DFT-HSE06 predicts that a defect pair of a germanium atom occupying an aluminum lattice site and a nitrogen atom occupying an oxygen lattice site in α-Al₂O₃ (space group R3̄c, no. 167) (energetically preferred configuration in each charge state) (remark: the pair may not be bound; its two charges lie on unlike sites or axes; not checked against measurements) has a transition level above the valence band top at a hydrostatic volume change of -1.5% (0/-2) of 6.618 eV, a transition level above the valence band top at a hydrostatic volume change of +1.5% (0/-2) of 6.304 eV, a transition level above the valence band top at -2% biaxial strain in the (001) plane (0/-2) of 6.828 eV, a transition level above the valence band top at +2% biaxial strain in the (001) plane (0/-2) of 5.879 eV, a transition level above the valence band top at -1% strain under uniaxial stress along [100] in the most favourable orientation (0/-2) of 6.519 eV and a transition level above the valence band top at +1% strain under uniaxial stress along [100] in the most favourable orientation (0/-2) of 6.353 eV. DFT-HSE06 predicts that an iridium interstitial defect in cubic GaAs (energetically preferred configuration in each charge state) (remark: the spin is unsure) has a transition level above the valence band top at a hydrostatic volume change of -1.5% (+1/0) of 0.477 eV, a transition level above the valence band top at a hydrostatic volume change of +1.5% (+1/0) of 0.491 eV, a transition level above the valence band top at -2% biaxial strain in the (001) plane in the most favourable orientation (+1/0) of 0.418 eV, a transition level above the valence band top at +2% biaxial strain in the (001) plane in the most favourable orientation (+1/0) of 0.374 eV, a transition level above the valence band top at -1% strain under uniaxial stress along [110] in the most favourable orientation (+1/0) of 0.449 eV and a transition level above the valence band top at +1% strain under uniaxial stress along [110] in the most favourable orientation (+1/0) of 0.469 eV. DFT-HSE06 predicts that Li on Mg's site next to Ti on Mg's site in MgO (space group Fm-3m) (in its lowest form at each charge) (remark: the supercell may bias an open shell's anisotropy; not checked against measurements) has a transition level above the valence band top at a hydrostatic volume change of -1.5% (0/-1) of 5.454 eV, a transition level above the valence band top at a hydrostatic volume change of +1.5% (0/-1) of 5.353 eV, a transition level above the valence band top at -2% biaxial strain in the (001) plane in the most favourable orientation (0/-1) of 5.434 eV, a transition level above the valence band top at +2% biaxial strain in the (001) plane in the most favourable orientation (0/-1) of 5.311 eV, a transition level above the valence band top at -1% strain under uniaxial stress along [110] in the most favourable orientation (0/-1) of 5.387 eV and a transition level above the valence band top at +1% strain under uniaxial stress along [110] in the most favourable orientation (0/-1) of 5.340 eV. DFT-HSE06 predicts that a defect pair of a carbon atom occupying an oxygen lattice site and a strontium atom occupying a hafnium lattice site in ZrHfO₄ (space group Pc, no. 7) (ordered alloy, ground-state structure in each charge state) (remark: the supercell may bias an open shell's anisotropy; its two charges lie on unlike sites or axes; not checked against measurements) has a transition level above the valence band top at a hydrostatic volume change of -1.5% (0/-1) of 3.389 eV, a transition level above the valence band top at a hydrostatic volume change of +1.5% (0/-1) of 3.433 eV, a transition level above the valence band top at -2% biaxial strain in the (001) plane (0/-1) of 3.128 eV, a transition level above the valence band top at -1% strain under uniaxial stress along [100] (0/-1) of 3.456 eV and a transition level above the valence band top at +1% strain under uniaxial stress along [100] (0/-1) of 3.367 eV. DFT-HSE06 predicts that Be on Al's site next to Zn on Al's site in wurtzite AlN (space group P63mc) (in its lowest form at each charge) (remark: the pair may not be bound; not checked against measurements) has a transition level above the valence band top at a hydrostatic volume change of -1.5% (-1/-2) of 1.757 eV, a transition level above the valence band top at a hydrostatic volume change of +1.5% (-1/-2) of 1.730 eV, a transition level above the valence band top at -2% biaxial strain in the (001) plane (-1/-2) of 1.866 eV, a transition level above the valence band top at +2% biaxial strain in the (001) plane (-1/-2) of 1.578 eV, a transition level above the valence band top at -1% strain under uniaxial stress along [100] in the most favourable orientation (-1/-2) of 1.774 eV and a transition level above the valence band top at +1% strain under uniaxial stress along [100] in the most favourable orientation (-1/-2) of 1.713 eV. DFT-HSE06 predicts that Be on Ga's site next to Li on Ga's site in beta-Ga2O3 (space group C2/m) (in its lowest form at each charge) (remark: the supercell may bias an open shell's anisotropy; not checked against measurements) has a transition level above the valence band top at a hydrostatic volume change of -1.5% (-1/-2) of 1.834 eV, a transition level above the valence band top at a hydrostatic volume change of +1.5% (-1/-2) of 1.935 eV, a transition level above the valence band top at -2% biaxial strain in the (001) plane (-1/-2) of 1.882 eV, a transition level above the valence band top at +2% biaxial strain in the (001) plane (-1/-2) of 1.818 eV, a transition level above the valence band top at -1% strain under uniaxial stress along [100] (-1/-2) of 1.914 eV and a transition level above the valence band top at +1% strain under uniaxial stress along [100] (-1/-2) of 1.854 eV. DFT-HSE06 gives a defect pair of a silicon atom occupying a hafnium lattice site and a lithium interstitial defect in monoclinic HfO₂ (space group P2₁/c, no. 14) (energetically preferred configuration in each charge state) (remark: not checked against measurements) a transition level above the valence band top at a hydrostatic volume change of -1.5% (+1/-1) of 4.684 eV, a transition level above the valence band top at a hydrostatic volume change of +1.5% (+1/-1) of 4.413 eV, a transition level above the valence band top at -2% biaxial strain in the (001) plane (+1/-1) of 5.041 eV, a transition level above the valence band top at +2% biaxial strain in the (001) plane (+1/-1) of 4.120 eV, a transition level above the valence band top at -1% strain under uniaxial stress along [100] (+1/-1) of 4.652 eV and a transition level above the valence band top at +1% strain under uniaxial stress along [100] (+1/-1) of 4.425 eV. DFT-HSE06 predicts that a defect pair of a lanthanum atom occupying a calcium lattice site and an oxygen atom occupying a fluorine lattice site in fluorite CaF₂ (energetically preferred configuration in each charge state) (remark: the supercell may bias an open shell's anisotropy; not checked against measurements) has a transition level above the valence band top at a hydrostatic volume change of -1.5% (+1/0) of 3.007 eV, a transition level above the valence band top at a hydrostatic volume change of +1.5% (+1/0) of 3.033 eV, a transition level above the valence band top at -2% biaxial strain in the (001) plane in the most favourable orientation (+1/0) of 2.976 eV, a transition level above the valence band top at +2% biaxial strain in the (001) plane in the most favourable orientation (+1/0) of 3.019 eV, a transition level above the valence band top at -1% strain under uniaxial stress along [110] in the most favourable orientation (+1/0) of 3.016 eV and a transition level above the valence band top at +1% strain under uniaxial stress along [110] in the most favourable orientation (+1/0) of 3.021 eV.